| compound | system | functional | remark | result |
|---|---|---|---|---|
| amorphous HfO₂ with 6.7 OH/nm² | reaction O-H* + Ru(EtCp)2 → O-Ru(EtCp)* + EtCpH (Ru(EtCp)2 = bis(ethylcyclopentadienyl)ruthenium) at a full inhibitor layer of (dimethylamino)trimethylsilane (bound by SiMe3(NMe2) + H* → SiC3H9* + C2H7N; 2.5 per nm²), surface cell area 1.19 nm² | r2SCAN+rVV10 | an unconfirmed saddle; one patch of a glass that a learned potential made | Bader charge of the reacting O atom at the transition state -1.29 e; Bader charge of the reacting H atom at the transition state 0.10 e; Bader charge of the reacting Ru atom at the transition state 0.80 e; Bader charge of the reacting C atom at the transition state 0.01 e |
| OH- and NH-terminated β-Si₃N₄(0001) (6.0 OH/nm², 6.0 NH/nm²) | reaction C4H12NSi* + H2 → C4H13NSi + H* at a full inhibitor layer of bis(dimethylamino)dimethylsilane (bound by SiMe2(NMe2)2 + H* → SiC4H12N* + C2H7N; 2.0 per nm²), surface cell area 1.50 nm² | r2SCAN+rVV10 | the slab has a lower form | Bader charge of the reacting O atom at the transition state -1.54 e; Bader charge of the reacting Si atom at the transition state 3.02 e |
| methylated amorphous SiO₂ with 2.8 Si-CH₃/nm² and 1.4 OH/nm² (model of SiOCH) | reaction Ru(tmm)(CO)3 → Ru(tmm)(CO)2* + CO (Ru(tmm)(CO)3 = tricarbonyl(trimethylenemethane)ruthenium) at a full inhibitor layer of (dimethylamino)trimethylsilane (bound by SiMe3(NMe2) + H* → SiC3H9* + C2H7N; 0.7 per nm²), surface cell area 1.45 nm² | r2SCAN+rVV10 | one patch of a glass that a learned potential made; the slab may have a lower form | Bader charge of the reacting O atom at the transition state -1.67 e; Bader charge of the reacting Ru atom at the transition state 0.86 e; Bader charge of the reacting C atom at the transition state 1.16 e |
| amorphous Al2O3 with 7.2 OH per nm² | reaction B2H6 → B2H6* (in which its B-H bond parts), 1.11 nm² cell | r2SCAN+rVV10 | one patch of a glass that a learned potential made; the slab has a lower form | Bader charge of the reacting O atom at the transition state -1.36 e; Bader charge of the reacting B atom at the transition state 1.93 e; Bader charge of the reacting H atom at the transition state -0.58 e |
| Cu₂O(100) with 5.6 bridging OH/nm² (model of native copper oxide) | reaction O-H* + SiMe3(NMe2) → O-SiMe3* + HNMe2 (SiMe3(NMe2) = (dimethylamino)trimethylsilane), surface cell area 1.43 nm² | r2SCAN+rVV10 | - | Bader charge of the reacting O atom at the transition state -1.19 e; Bader charge of the reacting H atom at the transition state 0.48 e; Bader charge of the reacting Si atom at the transition state 2.96 e; Bader charge of the reacting N atom at the transition state -1.35 e |
| amorphous TiO₂ with 4.1 OH/nm² | reaction O-[C3H9Si]* + HfCl4 → O-HfCl3* + [C3H9Si]Cl at a full inhibitor layer of (dimethylamino)trimethylsilane (bound by SiMe3(NMe2) + H* → SiC3H9* + C2H7N; 3.4 per nm²), surface cell area 1.46 nm² | r2SCAN+rVV10 | one patch of a glass that a learned potential made | Bader charge of the reacting O atom at the transition state -1.31 e; Bader charge of the reacting Si atom at the transition state 2.89 e; Bader charge of the reacting Hf atom at the transition state 2.55 e; Bader charge of the reacting Cl atom at the transition state -0.69 e |
| bare Ru(0001) | reaction [C5H6O2]H* + Ti(NMe2)4 → [C5H6O2]Ti(NMe2)3* + HNMe2 (Ti(NMe2)4 = tetrakis(dimethylamido)titanium) at a full inhibitor layer of acetylacetone (enol) (bound by Hacac → C5H7O2* + ½ H2; 2.5 per nm²), less one molecule per cell,, 1.57 nm² cell | r2SCAN+rVV10 | - | Bader charge of the reacting O atom at the transition state -1.21 e; Bader charge of the reacting H atom at the transition state 0.41 e; Bader charge of the reacting Ti atom at the transition state 2.07 e; Bader charge of the reacting N atom at the transition state -1.15 e |
| amorphous Ta2O5 with 4.7 OH per nm² | reaction O-H* + MoCl5 → O-MoCl4* + HCl at a full inhibitor layer of acetylacetone (enol) (bound by Hacac + OH* → C5H7O2* + H2O; 3.1 per nm²), less one molecule per cell,, 1.27 nm² cell | r2SCAN+rVV10 | one patch of a glass that a learned potential made; the slab has a lower form | Bader charge of the reacting O atom at the transition state -1.09 e; Bader charge of the reacting H atom at the transition state 0.52 e; Bader charge of the reacting Mo atom at the transition state 2.22 e; Bader charge of the reacting Cl atom at the transition state -0.52 e |